Simulation summary

formula; symmetry; case; method; electron affinity [eV]
Mg2Te3O8; C2/c; (201) surface, ending in Te (out of MgTe) over O, O, O, O, Mg (out of MgTe), Te, MgTe, O, O, O, O, O, O, O, O, MgTe and Te, from the bulk band edges; r2SCAN; 2.45
MgCdZn2Te4; I-42m, No. 121; (110) surface, top layer Zn2Te2, then MgCdTe2, from the bulk band edges; r²SCAN+rVV10; 3.89
Cd2BeO3; Cmc21, No. 36; (100) surface, top layer O, then Cd, from the bulk band edges; HSE06; 4.13
Rb3V2Br9; P63/mmc, No. 194; (0001) surface, top layer Rb, then 3 Br, from the bulk band edges; r²SCAN+U+rVV10; 5.07
CuV2O6; P-1, No. 2; (101) surface, top layer O, then 2 O, from the bulk band edges; r2SCAN; 6.12
Cu2InAlS4; I-42m; (100) surface, ending in 2 S over Cu2InAl, from the bulk band edges; r2SCAN; 3.80
BiB2O4F; P32, No. 145; (0001) surface, top layer O, then 2 O, from the bulk band edges; r2SCAN; 1.69
Ba3ZnTa2O9; P-3m1; (0001) surface, ending in half a plane of Zn over Ba, from the bulk band edges; r2SCAN; 0.64
Ag(NH3)Br; P21/m, No. 11; (010) surface, top layer H, then AgNHBr, from the bulk band edges; r²SCAN+rVV10; 2.84
MgZn7O8; P3m1; (10-10) surface, ending in Zn2O2 over Zn2O2 and Zn2O2, from the bulk band edges; r2SCAN; 4.78
TlSbTe2; R-3m, No. 166; (10-11) surface, top layer a half-occupied layer of Tl, then Te, from the bulk band edges; r²SCAN+rVV10; 4.09
ZnInGaSe4; I-4, No. 82; (110) surface, top layer a half-occupied layer of InSe2, then Se, from the bulk band edges; r²SCAN+rVV10; 4.61
orthorhombic CsReO4; -; (101) surface, top layer O, then Cs, from the bulk band edges; HSE06; 1.93
Zr3SnO8; I-42m, No. 121; (112) surface, top layer O, then O and 2 O, from the bulk band edges; r2SCAN; 3.06
Ba2CaB6O12; R-3c, No. 167; (0001) surface, top layer Ba, then B3O6, from the bulk band edges; HSE06; -0.19
yavapaiite-type BaGe(PO4)2; -; (11-2) surface, top layer O, then O and 2 O, from the bulk band edges; r2SCAN; 2.73